DFT results

[rev-vdW-DF2] CH₃CH₂C(C)(O)CHCC* fragmentation step giving CH₃CH₂C(C)O* + CHCC* on an Ru(101̄5) slab: stretched C–C distance of the dissociating bond in the transition state = 2.24 Å, imaginary frequency of the transition state (magnitude, rigid slab) = 488 cm-1, q_ads(TS), net Bader charge = -1.60 e, zero-point energy correction to the forward activation energy = -0.09 eV
[rev-vdW-DF2] surface reaction cyclo[C(CH₂CH₃)(O)CHCHCHCH](a) → CH₃CH₂C(O)CHCHCHCH(a) on the Mo(110) facet: stretched C–C distance of the dissociating bond in the transition state = 1.99 Å, imaginary frequency of the transition state (magnitude, rigid slab) = 325 cm-1, q_ads(TS), net Bader charge = -1.81 e, zero-point energy correction to the forward activation energy = -0.09 eV